Simulation summary

Formula, Symmetry, Functional, Remark, Result
Cd4OS3, Pmn2_1, HSE06 + spin-orbit coupling, -, electrical conductivity per relaxation time σ/τ of the undoped material at 900 K 0.00011 ×10¹⁸ per Ω m s
Sb8Te9, R-3m, HSE06 + spin-orbit coupling, -, electrical conductivity per relaxation time σ/τ of the undoped material at 300 K 2.3 ×10¹⁸ per Ω m s; electrical conductivity per relaxation time σ/τ of the undoped material at 600 K 3.8 ×10¹⁸ per Ω m s; electrical conductivity per relaxation time σ/τ of the undoped material at 900 K 5.7 ×10¹⁸ per Ω m s
orthorhombic Sr2Si, -, r2SCAN + spin-orbit coupling, "The undoped crystal's own electrons and holes change the coefficient by 10 μV/K or more up to 10¹⁸ per cm³ at 600 K and up to 10¹⁹ at 900 K, and the second set's often at heavier doping and lower temperature too. Those values, of which some even have their sign reversed, hang on the gap, and on giving electrons and holes the same relaxation time. r2SCAN usually makes a gap too narrow", undoped conductivity σ along lattice vector a divided by scattering time τ at 300 K 6.8e-06 ×10¹⁸ per Ω m s; intrinsic b-axis conductivity normalised by the relaxation time τ at 300 K 2.2e-05 ×10¹⁸ per Ω m s
indium gallium nitride (InGa3N4), P3m1, HSE06 + spin-orbit coupling, -, undoped conductivity σ along lattice vector a divided by scattering time τ at 900 K 7.1e-05 ×10¹⁸ per Ω m s; σcc/τ at zero doping and T = 900 K 6.9e-05 ×10¹⁸ per Ω m s
Cu2ZnGeSe2S2, Fmm2, HSE06 + spin-orbit coupling, -, undoped conductivity σ along lattice vector a divided by scattering time τ at 600 K 7.6e-05 ×10¹⁸ per Ω m s; undoped conductivity σ along lattice vector a divided by scattering time τ at 900 K 0.0058 ×10¹⁸ per Ω m s; intrinsic b-axis conductivity normalised by the relaxation time τ at 600 K 5.2e-05 ×10¹⁸ per Ω m s; intrinsic b-axis conductivity normalised by the relaxation time τ at 900 K 0.0043 ×10¹⁸ per Ω m s; σcc/τ at zero doping and T = 600 K 5.4e-05 ×10¹⁸ per Ω m s; σcc/τ at zero doping and T = 900 K 0.0041 ×10¹⁸ per Ω m s
FeOCl-type ZrNI, -, HSE06 + spin-orbit coupling, -, electrical conductivity per relaxation time σ/τ of the undoped material at 900 K 2.3e-05 ×10¹⁸ per Ω m s
silver aluminum telluride (AgAl5Te8), P-42m, r2SCAN + spin-orbit coupling, "The undoped crystal's own electrons and holes change the coefficient by 10 μV/K or more up to 10¹⁸ per cm³ at 900 K, and the second set's often at heavier doping and lower temperature too. Those values hang on the gap, and on giving electrons and holes the same relaxation time. r2SCAN usually makes a gap too narrow. HSE06 gives these bands a gap of 1.63 eV", electrical conductivity per relaxation time σ/τ of the undoped material at 600 K 4.8e-05 ×10¹⁸ per Ω m s
cadmium oxide (CdO), R3m, HSE06 + spin-orbit coupling, -, undoped conductivity σ along lattice vector a divided by scattering time τ at 600 K 0.00025 ×10¹⁸ per Ω m s; undoped conductivity σ along lattice vector a divided by scattering time τ at 900 K 0.014 ×10¹⁸ per Ω m s; σcc/τ at zero doping and T = 600 K 0.00024 ×10¹⁸ per Ω m s; σcc/τ at zero doping and T = 900 K 0.013 ×10¹⁸ per Ω m s
AgBiSeS, P6_3mc, r2SCAN + spin-orbit coupling, "The undoped crystal's own electrons and holes change the coefficient by 10 μV/K or more up to 10¹⁹ per cm³ at 600 K and up to 10²⁰ at 900 K, and the second set's often at heavier doping and lower temperature too. Those values, of which some even have their sign reversed, hang on the gap, and on giving electrons and holes the same relaxation time. r2SCAN usually makes a gap too narrow. HSE06 gives these bands a gap of 0.85 eV", undoped conductivity σ along lattice vector a divided by scattering time τ at 300 K 7.8e-05 ×10¹⁸ per Ω m s; σcc/τ at zero doping and T = 300 K 1.1e-05 ×10¹⁸ per Ω m s
Sr5Bi2OS, P4/mmm, HSE06 + spin-orbit coupling, -, electrical conductivity per relaxation time σ/τ of the undoped material at 600 K 0.00055 ×10¹⁸ per Ω m s; electrical conductivity per relaxation time σ/τ of the undoped material at 900 K 0.018 ×10¹⁸ per Ω m s
GeAsSe, C2/m, HSE06 + spin-orbit coupling, -, "undoped electrical conductivity over relaxation time along the best-conducting direction at 600 K 0.00084 ×10¹⁸ per Ω m s; undoped electrical conductivity over relaxation time along the best-conducting direction at 900 K 0.048 ×10¹⁸ per Ω m s; undoped conductivity-to-relaxation-time ratio in the second most conductive principal direction at 600 K 0.00032 ×10¹⁸ per Ω m s; undoped conductivity-to-relaxation-time ratio in the second most conductive principal direction at 900 K 0.019 ×10¹⁸ per Ω m s; undoped electrical conductivity normalised by relaxation time τ (third principal axis, 600 K) 8.7e-05 ×10¹⁸ per Ω m s; undoped electrical conductivity normalised by relaxation time τ (third principal axis, 900 K) 0.0046 ×10¹⁸ per Ω m s"
calcium silver vanadium oxide (CaAg2V4O12), P4/nbm, r2SCAN + spin-orbit coupling, "The holes are so heavy that they may hop rather than move in bands, which the calculation assumes", undoped conductivity σ along lattice vector a divided by scattering time τ at 900 K 2.3e-05 ×10¹⁸ per Ω m s
Ca2Sb2S5, P21/c, HSE06 + spin-orbit coupling, -, electrical conductivity per relaxation time σ/τ of the undoped material at 900 K 4.2e-05 ×10¹⁸ per Ω m s
magnesium cadmium selenide (MgCd4Se5), R3m, r2SCAN + spin-orbit coupling, -, electrical conductivity per relaxation time σ/τ of the undoped material at 600 K 2.7e-05 ×10¹⁸ per Ω m s
mercury cadmium sulfide (HgCd4S5), R3m, HSE06 + spin-orbit coupling, -, σcc/τ at zero doping and T = 900 K 0.00033 ×10¹⁸ per Ω m s
Ba3Bi2Te2S4, R-3m, r2SCAN + spin-orbit coupling, "The undoped crystal's own electrons and holes change the coefficient by 10 μV/K or more up to 10¹⁸ per cm³ at 300 K, up to 10¹⁹ at 600 K and up to 10²⁰ at 900 K, and the second set's often at heavier doping and lower temperature too. Those values, of which some even have their sign reversed, hang on the gap, and on giving electrons and holes the same relaxation time. r2SCAN usually makes a gap too narrow. HSE06 gives these bands a gap of 0.33 eV", σcc/τ at zero doping and T = 300 K 0.00019 ×10¹⁸ per Ω m s; σcc/τ at zero doping and T = 600 K 0.0013 ×10¹⁸ per Ω m s; σcc/τ at zero doping and T = 900 K 0.0022 ×10¹⁸ per Ω m s
indium oxide (In2O3), Pnma, HSE06 + spin-orbit coupling, -, undoped conductivity σ along lattice vector a divided by scattering time τ at 900 K 0.00049 ×10¹⁸ per Ω m s; intrinsic b-axis conductivity normalised by the relaxation time τ at 900 K 0.00048 ×10¹⁸ per Ω m s; σcc/τ at zero doping and T = 900 K 0.00042 ×10¹⁸ per Ω m s
SbTe, P-3m1, r2SCAN + spin-orbit coupling, "The undoped crystal's own electrons and holes change the coefficient by 10 μV/K or more up to 10¹⁹ per cm³ at 300 K, up to 10²⁰ at 600 K and up to 10²⁰ at 900 K, and the second set's often at heavier doping and lower temperature too. Those values hang on the overlap, and on giving electrons and holes the same relaxation time. r2SCAN can close a real gap. HSE06 gives these bands no gap", σcc/τ at zero doping and T = 300 K 2.6 ×10¹⁸ per Ω m s; σcc/τ at zero doping and T = 600 K 3.1 ×10¹⁸ per Ω m s; σcc/τ at zero doping and T = 900 K 4.8 ×10¹⁸ per Ω m s
LaInS3, Pnma, r2SCAN + spin-orbit coupling, "The undoped crystal's own electrons and holes change the coefficient by 10 μV/K or more up to 10¹⁸ per cm³ at 900 K, and the second set's often at heavier doping and lower temperature too. Those values hang on the gap, and on giving electrons and holes the same relaxation time. r2SCAN usually makes a gap too narrow. HSE06 gives these bands a gap of 1.79 eV", undoped conductivity σ along lattice vector a divided by scattering time τ at 600 K 2.4e-05 ×10¹⁸ per Ω m s; intrinsic b-axis conductivity normalised by the relaxation time τ at 600 K 5e-05 ×10¹⁸ per Ω m s; σcc/τ at zero doping and T = 600 K 1.2e-05 ×10¹⁸ per Ω m s
gallium aluminum antimonide (Ga2AlSb3), I-4m2, r2SCAN + spin-orbit coupling, "The undoped crystal's own electrons and holes change the coefficient by 10 μV/K or more up to 10¹⁹ per cm³ at 900 K, and the second set's often at heavier doping and lower temperature too. Those values hang on the gap, and on giving electrons and holes the same relaxation time. r2SCAN usually makes a gap too narrow. HSE06 gives these bands a gap of 0.96 eV", electrical conductivity per relaxation time σ/τ of the undoped material at 300 K 3.6e-06 ×10¹⁸ per Ω m s
Ba2ZnSbP, P21/m, r2SCAN + spin-orbit coupling, "The undoped crystal's own electrons and holes change the coefficient by 10 μV/K or more up to 10¹⁸ per cm³ at 600 K and up to 10¹⁹ at 900 K, and the second set's often at heavier doping and lower temperature too. Those values hang on the gap, and on giving electrons and holes the same relaxation time. r2SCAN usually makes a gap too narrow. HSE06 gives these bands a gap of 0.92 eV", electrical conductivity per relaxation time σ/τ of the undoped material at 300 K 1.5e-05 ×10¹⁸ per Ω m s
SrLaAgTe2S, Cmcm, HSE06 + spin-orbit coupling, -, undoped conductivity σ along lattice vector a divided by scattering time τ at 600 K 1.1e-05 ×10¹⁸ per Ω m s; intrinsic b-axis conductivity normalised by the relaxation time τ at 600 K 6.2e-06 ×10¹⁸ per Ω m s; σcc/τ at zero doping and T = 600 K 2.9e-06 ×10¹⁸ per Ω m s
Sr4SbNTe, Cmcm, r2SCAN + spin-orbit coupling, "The undoped crystal's own electrons and holes change the coefficient by 10 μV/K or more up to 10¹⁹ per cm³ at 900 K, and the second set's often at heavier doping and lower temperature too. Those values hang on the gap, and on giving electrons and holes the same relaxation time. r2SCAN usually makes a gap too narrow. HSE06 gives these bands a gap of 1.09 eV", undoped conductivity σ along lattice vector a divided by scattering time τ at 300 K 2.1e-06 ×10¹⁸ per Ω m s; intrinsic b-axis conductivity normalised by the relaxation time τ at 300 K 6.7e-07 ×10¹⁸ per Ω m s
zinc indium gallium oxide (Zn2InGaO5), P6_3/mmc, r2SCAN + spin-orbit coupling, -, undoped conductivity σ along lattice vector a divided by scattering time τ at 900 K 0.00017 ×10¹⁸ per Ω m s